- NiAg₂Zn₅ [No. 38]: DFT-LDA shear modulus of elasticity 36 GPa, Young's modulus E 99 GPa
- Cu₃AsSe₂S₂ [No. 5]: HSE V/N 20.0 Å³ per atom